Calculated properties

Compound  System  Method  Remark  Nuclear quadrupole coupling constant C_Q of ¹⁷O [MHz]
a-InGaZnO₄ (cooling rate 270 K/ps)  O atom (bonded to 1 In and 2 Ga; 3.28 Å from the defect) at an O vacancy (charge 0; the missing O was bonded to 2 In and 1 Ga; nearest metals Ga at 1.7 Å, In at 2.0 Å, In at 2.5 Å, Zn at 2.9 Å and In at 3.0 Å)  HSE06 on r²SCAN geometries  such values missed their lab check; a learned potential made the glass  4.56